Relaxed structures from a DFT study of interstitial Ti at the 90° Shockley partial in Si (Fd-3m)

They can include metastable forms and reference structures, such as a clean host or a free molecule. Learned potentials proposed many of the starting structures, and made any amorphous part.

The defect in the dipole's cell (Si576Ti), relaxed in r2SCAN:
577
Lattice="18.8433 -18.9121 -0.0004 21.0148 18.9121 -0.0003 0 0 15.3992" pbc="T T T"
Si 16.463 -12.988 0.04
Si 23.085 -12.995 0.044
Si 18.677 -12.203 0.035
Si 25.257 -12.162 0.04
Si 11.927 -9.859 0.023
Si 7.474 -6.662 0.046
Si 9.703 -5.792 0.043
Si 30.719 5.762 0.015
Si 32.951 6.648 0.036
Si 26.254 9.05 0.004
Si 28.494 9.849 0.027
Si 15.144 12.212 0.013
Si 21.75 12.21 0.031
Si 17.33 13.012 0.028
Si 23.967 12.994 0.042
Si 21.015 -16.155 0.092
Si 16.578 -15.346 0.078
Si 9.694 -3.375 0.064
Si 5.067 -2.752 0.1
Si 31.694 -2.696 0.069
Si 35.388 2.754 0.104
Si 8.652 2.898 0.128
Si 30.755 3.322 0.056
Si 4.346 3.565 0.097
Si 17.232 15.365 0.074
Si 23.871 15.354 0.081
Si 19.415 16.161 0.078
Si 37.956 -0.393 0.152
Si 2.49 0.4 0.177
Si 35.694 0.399 0.203
Si 4.745 -0.395 0.251
Si 31.019 -0.392 0.298
Si 9.096 0.619 0.529
Si 11.363 0.631 1.426
Si 28.957 -0.647 1.648
Si 15.737 -0.394 1.7
Si 26.383 -3.622 1.848
Si 13.143 -3.475 1.825
Si 19.88 -3.545 1.845
Si 15.442 -2.741 1.826
Si 22.111 -2.743 1.847
Si 22.359 -0.391 1.804
Si 17.996 0.4 1.772
Si 24.603 0.399 1.781
Si 18.28 2.75 1.826
Si 24.963 2.738 1.845
Si 11.779 2.913 1.786
Si 13.993 3.601 1.808
Si 20.517 3.552 1.845
Si 14.053 5.94 1.848
Si 21.938 -9.854 1.922
Si 15.292 -9.839 1.925
Si 28.519 -9.798 1.876
Si 17.522 -9.056 1.917
Si 24.132 -9.052 1.917
Si 30.733 -6.798 1.883
Si 17.549 -6.694 1.88
Si 24.14 -6.713 1.883
Si 26.34 -5.951 1.868
Si 13.08 -5.856 1.878
Si 19.779 -5.904 1.879
Si 32.883 -5.915 1.93
Si 28.581 -2.931 1.856
Si 27.276 3.469 1.87
Si 20.627 5.911 1.875
Si 27.342 5.851 1.891
Si 29.604 6.605 1.943
Si 16.255 6.72 1.866
Si 22.862 6.699 1.888
Si 9.688 6.798 1.866
Si 29.613 9.017 1.947
Si 16.271 9.069 1.897
Si 22.895 9.061 1.919
Si 11.904 9.802 1.878
Si 25.129 9.841 1.932
Si 18.472 9.861 1.913
Si 18.432 12.215 1.947
Si 17.708 -16.145 2.01
Si 19.902 -15.352 2.009
Si 13.094 -13.016 1.969
Si 19.788 -12.998 1.966
Si 15.321 -12.208 1.957
Si 21.984 -12.205 1.963
Si 10.814 -9.033 1.95
Si 10.824 -6.626 1.954
Si 6.317 -5.892 1.976
Si 32.796 -3.564 1.96
Si 6.246 -3.519 2.012
Si 8.466 -2.652 2.025
Si 34.957 -2.745 1.995
Si 31.963 2.662 2.03
Si 5.445 2.765 2.032
Si 34.182 3.529 2
Si 7.572 3.659 2.04
Si 7.51 5.99 1.971
Si 25.105 12.213 1.962
Si 20.634 13.003 1.959
Si 20.53 15.359 1.997
Si 22.73 16.147 2.011
Si 1.416 -0.404 2.091
Si 34.545 -0.404 2.108
Si 39.023 0.407 2.074
Si 32.226 0.314 2.197
Si 5.816 0.419 2.198
Si 8.093 -0.313 2.386
Si 12.373 -0.303 3.423
Si 27.956 0.296 3.573
Si 14.666 0.409 3.601
Si 12.021 -2.646 3.741
Si 19.061 -0.396 3.712
Si 25.687 -0.403 3.678
Si 21.31 0.41 3.735
Si 14.997 2.753 3.726
Si 10.777 3.76 3.737
Si 18.635 -9.844 3.847
Si 25.222 -9.829 3.846
Si 20.848 -9.052 3.842
Si 27.418 -9.054 3.804
Si 14.166 -9.049 3.845
Si 14.192 -6.668 3.808
Si 20.872 -6.694 3.808
Si 27.414 -6.736 3.793
Si 29.633 -6.064 3.795
Si 16.445 -5.902 3.8
Si 23.085 -5.894 3.804
Si 29.632 -3.763 3.773
Si 16.541 -3.539 3.759
Si 23.178 -3.538 3.776
Si 25.394 -2.751 3.763
Si 18.799 -2.749 3.766
Si 28.39 2.635 3.787
Si 21.605 2.759 3.767
Si 17.218 3.549 3.754
Si 23.87 3.545 3.778
Si 17.319 5.909 3.788
Si 23.97 5.907 3.809
Si 10.782 6.065 3.779
Si 13.001 6.742 3.78
Si 19.537 6.703 3.803
Si 26.227 6.665 3.823
Si 13.001 9.061 3.803
Si 19.566 9.062 3.834
Si 21.784 9.849 3.848
Si 15.187 9.867 3.822
Si 15.146 12.209 3.85
Si 21.018 -16.155 3.94
Si 16.559 -15.35 3.921
Si 16.458 -12.991 3.886
Si 23.086 -12.995 3.893
Si 18.673 -12.204 3.884
Si 25.258 -12.161 3.89
Si 11.928 -9.852 3.875
Si 7.474 -6.664 3.893
Si 9.703 -5.792 3.891
Si 9.694 -3.375 3.914
Si 31.752 -2.865 3.937
Si 5.068 -2.754 3.948
Si 35.361 2.757 3.928
Si 30.726 3.38 3.913
Si 4.348 3.566 3.946
Si 30.716 5.791 3.888
Si 32.948 6.661 3.889
Si 26.256 9.047 3.852
Si 28.496 9.847 3.873
Si 21.751 12.209 3.879
Si 17.33 13.013 3.873
Si 23.968 12.991 3.892
Si 17.226 15.365 3.91
Si 23.872 15.352 3.929
Si 19.408 16.163 3.922
Si 37.925 -0.393 3.986
Si 2.498 0.401 4.016
Si 35.651 0.396 4.014
Si 8.652 2.897 3.977
Si 4.75 -0.396 4.095
Si 31.293 -0.585 4.257
Si 9.095 0.618 4.379
Si 11.36 0.631 5.276
Si 29.072 -0.618 5.366
Si 15.737 -0.393 5.554
Si 17.996 0.402 5.629
Si 24.652 0.401 5.625
Si 11.778 2.912 5.637
Si 28.519 -9.797 5.726
Si 30.733 -6.786 5.727
Si 17.553 -6.691 5.73
Si 24.159 -6.695 5.732
Si 13.08 -5.853 5.728
Si 19.784 -5.9 5.728
Si 26.363 -5.925 5.714
Si 26.426 -3.587 5.686
Si 13.143 -3.472 5.676
Si 19.887 -3.541 5.696
Si 28.643 -2.903 5.674
Si 15.441 -2.739 5.677
Si 22.121 -2.737 5.697
Si 22.394 -0.387 5.654
Si 24.97 2.745 5.701
Si 18.284 2.752 5.678
Si 27.273 3.477 5.712
Si 13.991 3.6 5.659
Si 20.524 3.552 5.697
Si 14.054 5.939 5.7
Si 20.629 5.911 5.726
Si 27.34 5.856 5.748
Si 16.253 6.724 5.715
Si 22.865 6.696 5.74
Si 9.688 6.8 5.716
Si 16.27 9.073 5.747
Si 11.902 9.811 5.726
Si 17.707 -16.142 5.848
Si 13.098 -13.015 5.816
Si 19.792 -12.993 5.813
Si 15.323 -12.207 5.805
Si 21.988 -12.198 5.811
Si 15.295 -9.837 5.774
Si 21.946 -9.844 5.771
Si 17.525 -9.054 5.767
Si 10.813 -9.026 5.801
Si 24.141 -9.038 5.766
Si 10.824 -6.622 5.806
Si 32.908 -5.965 5.796
Si 6.317 -5.894 5.824
Si 32.847 -3.635 5.846
Si 34.983 -2.755 5.85
Si 34.188 3.528 5.841
Si 7.511 5.991 5.821
Si 29.596 6.631 5.801
Si 29.609 9.033 5.803
Si 22.897 9.06 5.77
Si 25.132 9.835 5.784
Si 18.472 9.86 5.761
Si 18.433 12.214 5.792
Si 25.106 12.208 5.813
Si 20.634 13.003 5.806
Si 20.53 15.358 5.84
Si 19.902 -15.349 5.853
Si 6.245 -3.52 5.861
Si 8.465 -2.653 5.874
Si 1.424 -0.402 5.923
Si 39.036 0.411 5.891
Si 31.969 2.659 5.852
Si 5.447 2.766 5.88
Si 7.573 3.66 5.889
Si 22.73 16.148 5.855
Si 34.626 -0.406 5.98
Si 5.814 0.419 6.047
Si 32.338 0.314 6.113
Si 8.091 -0.314 6.236
Si 12.369 -0.303 7.273
Si 28.091 0.291 7.392
Si 25.776 -0.398 7.508
Si 14.66 0.409 7.45
Si 27.422 -6.725 7.641
Si 29.641 -6.045 7.642
Si 16.447 -5.899 7.649
Si 29.65 -3.739 7.617
Si 16.544 -3.536 7.609
Si 23.199 -3.529 7.62
Si 18.804 -2.747 7.615
Si 25.422 -2.738 7.604
Si 12.019 -2.646 7.592
Si 19.077 -0.395 7.561
Si 21.336 0.408 7.584
Si 28.42 2.642 7.62
Si 14.996 2.753 7.576
Si 21.611 2.759 7.622
Si 23.879 3.541 7.634
Si 17.215 3.553 7.602
Si 10.776 3.76 7.588
Si 17.317 5.913 7.638
Si 10.781 6.065 7.629
Si 12.999 6.745 7.629
Si 16.468 -12.983 7.733
Si 23.088 -12.992 7.742
Si 18.681 -12.197 7.732
Si 25.259 -12.157 7.739
Si 11.932 -9.846 7.724
Si 18.642 -9.838 7.696
Si 25.227 -9.823 7.694
Si 14.17 -9.045 7.694
Si 20.855 -9.045 7.691
Si 27.422 -9.045 7.653
Si 7.472 -6.659 7.746
Si 14.194 -6.665 7.657
Si 20.882 -6.687 7.656
Si 23.096 -5.885 7.652
Si 9.702 -5.791 7.743
Si 30.746 3.391 7.745
Si 30.726 5.801 7.73
Si 23.972 5.904 7.664
Si 19.536 6.705 7.652
Si 26.231 6.658 7.681
Si 32.957 6.67 7.735
Si 26.257 9.044 7.709
Si 13.001 9.065 7.651
Si 19.566 9.063 7.683
Si 15.192 9.856 7.684
Si 21.783 9.851 7.696
Si 28.493 9.854 7.728
Si 15.158 12.192 7.724
Si 21.749 12.211 7.728
Si 17.339 13.003 7.724
Si 23.967 12.993 7.74
Si 21.02 -16.153 7.784
Si 16.574 -15.341 7.766
Si 9.692 -3.374 7.765
Si 31.783 -2.876 7.788
Si 5.067 -2.753 7.797
Si 37.995 -0.389 7.823
Si 35.763 0.417 7.842
Si 35.382 2.766 7.767
Si 8.651 2.897 7.827
Si 4.35 3.568 7.793
Si 17.243 15.353 7.763
Si 23.87 15.354 7.776
Si 19.422 16.16 7.772
Si 4.746 -0.396 7.943
Si 2.492 0.401 7.861
Si 31.376 -0.589 8.119
Si 9.092 0.618 8.229
Si 11.358 0.631 9.128
Si 29.163 -0.606 9.26
Si 15.734 -0.393 9.399
Si 26.437 -3.573 9.535
Si 13.142 -3.473 9.525
Si 19.895 -3.537 9.541
Si 28.655 -2.882 9.523
Si 15.441 -2.739 9.525
Si 22.133 -2.736 9.541
Si 22.434 -0.389 9.498
Si 17.992 0.402 9.469
Si 24.717 0.387 9.469
Si 18.279 2.753 9.524
Si 11.777 2.912 9.487
Si 13.991 3.601 9.509
Si 20.516 3.554 9.542
Si 14.053 5.94 9.55
Si 15.301 -9.829 9.622
Si 21.95 -9.84 9.62
Si 28.521 -9.794 9.574
Si 17.53 -9.048 9.615
Si 24.146 -9.033 9.615
Si 30.737 -6.779 9.574
Si 17.557 -6.686 9.578
Si 24.165 -6.688 9.581
Si 13.08 -5.854 9.577
Si 19.789 -5.896 9.575
Si 26.37 -5.913 9.562
Si 24.989 2.734 9.556
Si 27.302 3.448 9.561
Si 27.353 5.839 9.605
Si 20.626 5.913 9.574
Si 29.605 6.626 9.648
Si 16.254 6.72 9.57
Si 22.861 6.7 9.587
Si 9.688 6.801 9.565
Si 16.272 9.068 9.607
Si 22.894 9.063 9.618
Si 11.904 9.816 9.574
Si 25.128 9.841 9.632
Si 18.474 9.858 9.613
Si 18.437 12.211 9.647
Si 17.721 -16.139 9.692
Si 19.912 -15.346 9.701
Si 13.113 -13 9.661
Si 19.797 -12.99 9.662
Si 15.336 -12.196 9.653
Si 21.992 -12.195 9.661
Si 10.815 -9.027 9.652
Si 10.824 -6.623 9.656
Si 6.315 -5.89 9.676
Si 32.908 -5.947 9.657
Si 32.838 -3.61 9.726
Si 6.243 -3.517 9.712
Si 34.99 -2.76 9.692
Si 8.463 -2.651 9.725
Si 32.006 2.673 9.67
Si 5.443 2.767 9.73
Si 34.211 3.549 9.681
Si 7.571 3.66 9.739
Si 7.511 5.992 9.67
Si 29.611 9.031 9.653
Si 25.104 12.213 9.662
Si 20.636 13.002 9.658
Si 20.536 15.358 9.694
Si 22.735 16.148 9.708
Si 1.434 -0.401 9.782
Si 34.74 -0.4 9.774
Si 39.052 0.414 9.754
Si 5.808 0.419 9.897
Si 32.521 0.364 9.863
Si 8.087 -0.313 10.086
Si 12.37 -0.304 11.122
Si 28.161 0.251 11.308
Si 14.662 0.408 11.299
Si 12.02 -2.646 11.441
Si 19.071 -0.396 11.397
Si 25.794 -0.394 11.399
Si 21.327 0.408 11.408
Si 14.996 2.752 11.425
Si 10.775 3.761 11.437
Si 18.642 -9.837 11.545
Si 25.228 -9.822 11.543
Si 14.171 -9.047 11.543
Si 20.855 -9.046 11.54
Si 27.424 -9.042 11.5
Si 14.194 -6.666 11.506
Si 20.88 -6.687 11.504
Si 27.424 -6.72 11.489
Si 29.647 -6.036 11.49
Si 16.448 -5.9 11.498
Si 23.094 -5.887 11.501
Si 29.666 -3.726 11.458
Si 16.544 -3.537 11.456
Si 23.197 -3.528 11.469
Si 18.804 -2.748 11.459
Si 25.422 -2.738 11.457
Si 28.419 2.63 11.518
Si 21.603 2.759 11.462
Si 17.216 3.549 11.452
Si 23.867 3.544 11.47
Si 17.319 5.907 11.49
Si 23.969 5.906 11.507
Si 10.781 6.067 11.479
Si 12.999 6.748 11.479
Si 19.535 6.704 11.503
Si 26.227 6.663 11.522
Si 12.999 9.069 11.501
Si 19.566 9.063 11.536
Si 15.189 9.864 11.538
Si 21.783 9.851 11.547
Si 21.016 -16.153 11.639
Si 16.595 -15.339 11.611
Si 16.472 -12.981 11.581
Si 23.088 -12.992 11.592
Si 18.684 -12.196 11.582
Si 25.26 -12.157 11.588
Si 11.932 -9.85 11.575
Si 7.472 -6.66 11.596
Si 9.702 -5.791 11.593
Si 9.692 -3.374 11.614
Si 5.067 -2.751 11.65
Si 31.753 -2.746 11.631
Si 35.41 2.761 11.594
Si 30.77 3.375 11.588
Si 4.348 3.568 11.645
Si 30.727 5.797 11.582
Si 32.961 6.663 11.583
Si 26.255 9.047 11.553
Si 28.493 9.851 11.577
Si 15.15 12.205 11.583
Si 21.75 12.211 11.581
Si 17.337 13.004 11.577
Si 23.967 12.995 11.592
Si 17.243 15.354 11.611
Si 23.871 15.355 11.63
Si 19.424 16.159 11.626
Si 31.368 -0.407 11.721
Si 38.002 -0.391 11.687
Si 2.491 0.402 11.722
Si 35.768 0.413 11.698
Si 8.65 2.898 11.677
Si 4.745 -0.394 11.799
Si 9.091 0.619 12.079
Si 11.358 0.63 12.977
Si 15.738 -0.394 13.247
Si 28.84 -0.85 13.304
Si 22.382 -0.389 13.335
Si 17.998 0.399 13.316
Si 24.635 0.398 13.296
Si 11.777 2.912 13.336
Si 28.52 -9.791 13.424
Si 30.731 -6.772 13.428
Si 17.554 -6.689 13.428
Si 24.132 -6.723 13.432
Si 26.332 -5.972 13.417
Si 13.08 -5.856 13.427
Si 19.785 -5.9 13.425
Si 26.349 -3.65 13.395
Si 13.143 -3.474 13.374
Si 19.887 -3.541 13.389
Si 28.581 -3.106 13.411
Si 15.442 -2.74 13.374
Si 22.121 -2.74 13.388
Si 18.281 2.749 13.374
Si 24.948 2.738 13.396
Si 27.251 3.471 13.413
Si 13.991 3.6 13.358
Si 20.519 3.551 13.39
Si 14.053 5.939 13.398
Si 20.628 5.911 13.423
Si 27.338 5.856 13.447
Si 16.255 6.718 13.419
Si 22.862 6.698 13.435
Si 9.688 6.804 13.415
Si 11.903 9.822 13.424
Si 13.116 -12.997 13.514
Si 19.789 -12.998 13.515
Si 15.341 -12.198 13.504
Si 21.984 -12.207 13.512
Si 21.937 -9.856 13.471
Si 15.3 -9.831 13.473
Si 17.529 -9.051 13.466
Si 24.13 -9.059 13.466
Si 10.813 -9.031 13.501
Si 10.824 -6.625 13.505
Si 6.316 -5.891 13.526
Si 32.887 -5.904 13.501
Si 34.977 -2.779 13.543
Si 32.099 2.768 13.517
Si 34.312 3.551 13.535
Si 7.511 5.994 13.52
Si 29.596 6.619 13.496
Si 29.609 9.026 13.502
Si 16.272 9.066 13.455
Si 22.895 9.062 13.468
Si 25.129 9.841 13.481
Si 18.472 9.861 13.464
Si 18.434 12.216 13.5
Si 25.105 12.213 13.512
Si 20.635 13.003 13.51
Si 20.534 15.359 13.548
Si 17.707 -16.144 13.554
Si 19.902 -15.352 13.557
Si 6.244 -3.518 13.563
Si 32.793 -3.55 13.56
Si 8.464 -2.651 13.575
Si 1.424 -0.401 13.642
Si 34.746 -0.424 13.64
Si 32.538 0.324 13.613
Si 39.035 0.41 13.626
Ti 30.214 1.062 13.558
Si 5.444 2.767 13.581
Si 7.572 3.661 13.589
Si 22.732 16.149 13.561
Si 5.811 0.42 13.75
Si 8.089 -0.313 13.938
Si 12.373 -0.304 14.971
Si 14.665 0.408 15.147
Si 25.621 -0.407 15.233
Si 27.885 0.248 15.208
Si 27.413 -6.734 15.347
Si 16.445 -5.904 15.348
Si 16.542 -3.54 15.306
Si 23.168 -3.544 15.323
Si 18.802 -2.751 15.311
Si 25.383 -2.762 15.318
Si 12.021 -2.646 15.291
Si 19.065 -0.397 15.252
Si 21.316 0.408 15.267
Si 28.36 2.607 15.321
Si 14.997 2.752 15.274
Si 21.599 2.759 15.316
Si 17.217 3.547 15.301
Si 23.861 3.545 15.327
Si 10.776 3.762 15.287
Si 17.32 5.906 15.338
Si 10.781 6.067 15.327
Si 13 6.746 15.327
Si 13 9.067 15.347
Si 18.635 -9.844 15.397
Si 25.222 -9.83 15.396
Si 14.166 -9.053 15.394
Si 20.847 -9.054 15.392
Si 27.419 -9.052 15.354
Si 14.192 -6.671 15.357
Si 20.868 -6.696 15.357
Si 29.638 -6.066 15.358
Si 23.079 -5.9 15.354
Si 29.646 -3.765 15.374
Si 23.967 5.907 15.358
Si 19.536 6.703 15.352
Si 26.223 6.669 15.374
Si 19.566 9.062 15.385
Si 15.186 9.869 15.378
Si 21.783 9.85 15.397
